DFT results

Q: What does PBEsol give for Mn3B2 [P4/mbm]?
A: The elastic modulus C13 is 220.0 GPa, the elastic modulus C33 is 392.0 GPa, the elastic modulus C44 is 231.6 GPa, the largest on-site spin moment is 1.347 Bohr magnetons, the polycrystalline Poisson's ratio ν (Hill average) is 0.252 and the aggregate compressional wave velocity V_P is 8.441 km/s.

Task: estimate the PBEsol result for Fe7Co5Pd2 [P4/mmm].
Answer: elastic modulus C13 183.7 GPa, elastic modulus C33 275.9 GPa, elastic modulus C44 128.0 GPa, largest on-site spin moment 2.874 Bohr magnetons and polycrystalline Poisson's ratio ν (Hill average) 0.313

Q: What does PBEsol give for Cs2SiH6 [P-3m1]?
A: The elastic modulus C13 is 7.88 GPa, the elastic modulus C33 is 18.22 GPa, the elastic modulus C44 is 9.81 GPa, the polycrystalline Poisson's ratio ν (Hill average) is 0.229, the aggregate compressional wave velocity V_P is 2.933 km/s and the polycrystalline transverse sound velocity is 1.738 km/s.

Q: What does PBEsol give for Pt2AuCu [R-3m]?
A: The elastic modulus C13 is 158.6 GPa, the elastic modulus C33 is 323.9 GPa, the elastic modulus C44 is 39.00 GPa, the polycrystalline Poisson's ratio ν (Hill average) is 0.370, the aggregate compressional wave velocity V_P is 4.139 km/s and the polycrystalline transverse sound velocity is 1.880 km/s.

Q: What does PBEsol give for MnFeHfSi2 [I-4m2]?
A: The elastic modulus C13 is 138.0 GPa, the elastic modulus C33 is 291.5 GPa, the elastic modulus C44 is 98.00 GPa, the largest on-site spin moment is 1.906 Bohr magnetons, the polycrystalline Poisson's ratio ν (Hill average) is 0.305 and the aggregate compressional wave velocity V_P is 6.003 km/s.

Task: estimate the r2SCAN result for GdPd2Si3 [P6/mmm].
Answer: elastic modulus C13 89.12 GPa, elastic modulus C33 268.0 GPa, elastic modulus C44 30.99 GPa, maximum phonon frequency at Γ (simulation cell) 387.4 cm⁻¹, largest on-site spin moment 7.085 Bohr magnetons and polycrystalline Poisson's ratio ν (Hill average) 0.374

Task: estimate the PBEsol result for B5PAs3Sb [R3m].
Answer: elastic modulus C13 41.41 GPa, elastic modulus C33 332.7 GPa, elastic modulus C44 109.0 GPa, polycrystalline Poisson's ratio ν (Hill average) 0.157, empirical-model Hv 18.17 GPa and aggregate compressional wave velocity V_P 7.597 km/s

Task: estimate the r2SCAN result for Fe4Co3Ni9 [R-3m].
Answer: elastic modulus C13 102.8 GPa, elastic modulus C33 403.4 GPa, elastic modulus C44 80.27 GPa, largest on-site spin moment 3.157 Bohr magnetons and polycrystalline Poisson's ratio ν (Hill average) 0.322

Task: estimate the r2SCAN result for GdLa2O3 [P-3m1].
Answer: elastic modulus C13 104.8 GPa, elastic modulus C33 188.9 GPa, elastic modulus C44 90.33 GPa, largest on-site spin moment 6.926 Bohr magnetons, polycrystalline Poisson's ratio ν (Hill average) 0.272 and aggregate compressional wave velocity V_P 5.287 km/s

Task: estimate the PBEsol result for Al2BP2As [I-4m2].
Answer: elastic modulus C13 68.26 GPa, elastic modulus C33 184.6 GPa, elastic modulus C44 60.14 GPa, polycrystalline Poisson's ratio ν (Hill average) 0.268, empirical-model Hv 8.068 GPa and aggregate compressional wave velocity V_P 7.363 km/s

Task: estimate the PBEsol result for TaFeGe [P63mc].
Answer: elastic modulus C13 134.9 GPa, elastic modulus C33 255.7 GPa, elastic modulus C44 86.22 GPa, largest on-site spin moment 0.835 Bohr magnetons, polycrystalline Poisson's ratio ν (Hill average) 0.309 and aggregate compressional wave velocity V_P 5.112 km/s

Q: What does PBEsol give for Mn2ZnC [P63/mmc]?
A: The elastic modulus C13 is 114.1 GPa, the elastic modulus C33 is 295.1 GPa, the elastic modulus C44 is 97.84 GPa, the largest on-site spin moment is 1.848 Bohr magnetons and the polycrystalline Poisson's ratio ν (Hill average) is 0.271.